First-principles data

formula	symmetry	system	method	remark	result
Zn₂YBaGe₂	P6₃/mmc	Hᵢ (q = 0) center, calculated in a cell of 36 atoms	SG4	-	DOS near E_F (about ±0.4 eV) 0.463 states/eV per atom
AgPd₂Sc	P4/mmm	Pd_Ag (q = 0) center, calculated in a cell of 32 atoms	DFT (PBEsol)	-	DOS near E_F (about ±0.4 eV) 0.123 states/eV per atom
SnGeSi₄	P3m1	V_Si (q = 0) center (site 7 of 8), calculated in a cell of 36 atoms	DFT (PBEsol)	-	DOS near E_F (about ±0.4 eV) 0.168 states/eV per atom
AlPt₃	I4/mcm	Ag_Al center, 1 of 8 replaced	hybrid DFT (HSE06)	-	DOS near E_F (about ±0.4 eV) 0.527 states/eV per atom
RhIr₃Si₄	Pm	Irᵢ (q = 0) center, calculated in a cell of 32 atoms	DFT (r2SCAN)	doubtful: a label or description may not fit the structure that was computed	DOS near E_F (about ±0.4 eV) 0.316 states/eV per atom
Co₃Ir₆ScZr₂	C2/m	-	BEEF-vdW	-	DOS near E_F (about ±0.4 eV) 1.149 states/eV per atom; spin polarisation near the Fermi level -14.07 %; highest spin moment of any atom 0.486 μB
Ag₄MgCa	F4̄3m	-	DFT (LDA)	-	DOS near E_F (about ±0.4 eV) 0.483 states/eV per atom
Rh₅Ru₇	P6̄m2	-	DFT (PBEsol)	-	DOS near E_F (about ±0.4 eV) 1.027 states/eV per atom
Ti2CGe MAX phase	P63/mmc	neutral Ti vacancy, 32-atom cell	DFT (LDA)	-	DOS near E_F (about ±0.4 eV) 0.370 states/eV per atom
GaCoRuGe	F4̄3m	Hg_Ga center, 1 of 8 replaced	AM05	-	DOS near E_F (about ±0.4 eV) 0.489 states/eV per atom
Ti2V2GeSi	P4mm	-	hybrid DFT (HSE06)	-	DOS near E_F (about ±0.4 eV) 0.411 states/eV per atom
Sn₃FeCa	I4mm	-	DFT (LDA)	-	DOS near E_F (about ±0.4 eV) 0.686 states/eV per atom; spin polarisation near the Fermi level -39.98 %; highest spin moment of any atom 1.778 μB
Au₃MnTi₄	P4/mmm	-	r2SCAN+SOC	-	DOS near E_F (about ±0.4 eV) 0.714 states/eV per atom; highest spin moment of any atom 0.731 μB; largest single-atom μ_orb (magnitude) 0.005 μB
TiN	-	La_Ti center, 1 of 27 replaced	hybrid DFT (HSE06)	-	DOS near E_F (about ±0.4 eV) 0.292 states/eV per atom
ordered AlAs₀.₅Sb₀.₅	C2/m	Ge_Sb center, 1 of 18 replaced	DFT (PBEsol)	-	DOS near E_F (about ±0.4 eV) 0.375 states/eV per atom
Ca2Rh3AlSi4	P-4m2	neutral Si vacancy (site 1 of 3), 30-atom cell	hybrid DFT (HSE06)	-	DOS near E_F (about ±0.4 eV) 0.391 states/eV per atom
MoW₂NbS₈	P1	-	r2SCAN+D3(BJ)	-	DOS near E_F (about ±0.4 eV) 0.267 states/eV per atom
ReW₃S₄Se₄	Pmm2	Se_W (q = 0) center (site 1 of 3), calculated in a cell of 24 atoms	vdW-DF-C09	-	DOS near E_F (about ±0.4 eV) 0.399 states/eV per atom
Al₄NiPtIr₂	P4mm	Zn_Ir center (8-fold site), 1 of 8 replaced	r2SCAN+rVV10	-	DOS near E_F (about ±0.4 eV) 0.287 states/eV per atom
Ti₂Ge	P4/nmm	-	TM	-	DOS near E_F (about ±0.4 eV) 0.893 states/eV per atom
PtV₃N	Pm3̄m	H_N center, 1 of 7 replaced	r2SCAN+SOC	-	DOS near E_F (about ±0.4 eV) 0.875 states/eV per atom
MnCsAs	P4/nmm	-	SOGGA11	doubtful: the cell's symmetry or starting geometry may have kept it from a lower structure	DOS near E_F (about ±0.4 eV) 0.427 states/eV per atom
La2Ni4SbAs3	P-4m2	Si substituting for Sb, 1 in 4	hybrid DFT (HSE06)	-	DOS near E_F (about ±0.4 eV) 0.390 states/eV per atom
RhCaP	P2₁3	C_P center, 1 of 8 replaced	hybrid DFT (HSE06)	-	DOS near E_F (about ±0.4 eV) 0.272 states/eV per atom
Pt4NiPd3Au4Ga4	I4mm	-	DFT (PBEsol)	-	DOS near E_F (about ±0.4 eV) 0.302 states/eV per atom; G_H 52.22 GPa; E_VRH 143.9 GPa; highest zone-center phonon frequency of the computed cell 255.7 cm⁻¹; formation energy referenced to the P4mm phases of PtPdAuGa and PtNiAuGa 9.231 meV atom⁻¹; Poisson's ratio (Hill) 0.378
Co4NiCu	P-6	-	DFT (r2SCAN)	-	DOS near E_F (about ±0.4 eV) 0.811 states/eV per atom; spin polarisation near the Fermi level -65.04 %; highest spin moment of any atom 1.907 μB
La3Y2Sn3	P63/mcm	neutral Y vacancy, 32-atom cell	SCAN+rVV10	-	DOS near E_F (about ±0.4 eV) 0.795 states/eV per atom
Pd13Te3	Fd-3m	Cl substituting for Te (site 2 of 2), 1 in 6	BEEF-vdW	-	DOS near E_F (about ±0.4 eV) 0.636 states/eV per atom
Hf₂MgC	R3̄m	Si_C center, 1 of 13 replaced	DFT (LDA)	-	DOS near E_F (about ±0.4 eV) 0.491 states/eV per atom
La6IrCoPt2	R3	-	HSE12s	-	DOS near E_F (about ±0.4 eV) 0.660 states/eV per atom
PtCo₄Ir₃	P4mm	Zn_Ir center (site 2 of 3), 16.7% Zn doping	DFT (r2SCAN)	doubtful: it relaxed to a cell whose proportions differ from the given one's by over 8%	DOS near E_F (about ±0.4 eV) 1.033 states/eV per atom; spin polarisation near the Fermi level -34.40 %; total magnetic moment per cell 19.59 μB; highest spin moment of any atom 2.095 μB
AuNiSr₂N	P4/mmm	V_N (q = 0) center, calculated in a cell of 30 atoms	DFT (r2SCAN)	-	DOS near E_F (about ±0.4 eV) 0.518 states/eV per atom